First-principles data

An O atom (bonded to 2 In and 2 Ga; 3.97 Å from the defect) at an O vacancy (charge +2; the missing O was bonded to 3 In; nearest metals In at 2.3 Å, In at 2.5 Å, In at 2.7 Å, In at 3.2 Å and Ga at 3.5 Å) in melt-quenched amorphous InGaZnO4 (quench rate 270 K/ps) was studied in LAK on r2SCAN geometries (remark: such values missed their lab check; a learned potential made the glass), where its quadrupole coupling C_Q of ¹⁷O equals -3.17 MHz.